PBEsol ΔSCF on r²SCAN+rVV10 geometries predicts that a C atom (bonded to 3 H and Si; one of 3 alike) of intact adsorbed SiMe3(NMe2) on clean α-Al2O3(0001) slab (coverage 0.73 per nm²) (remark: its lab check passed, but had no case like this) has a C 1s binding energy (referenced to the vacuum level of the adsorbate-free surface, calibrated to one measured line) of 289.45 eV.

LAK on r²SCAN geometries predicts that an O atom (bonded to 2 Ga and 1 Zn; 3.44 Å from the defect) at interstitial H (charge -1; as a hydroxyl; nearest metals Zn at 2.4 Å, Zn at 2.4 Å, Ga at 2.5 Å, In at 2.9 Å and Ga at 2.9 Å) in low-density a-InGaZnO4 model with ρ = 5.53 g·cm⁻³ (remark: such values missed their lab check; a learned potential made the glass; metals trap two of the electrons, and in HSE06 such forms are almost never as stable as charge +1; includes a lasting rearrangement of the glass) has a C_Q (e²qQ/h) of ¹⁷O of 4.18 MHz.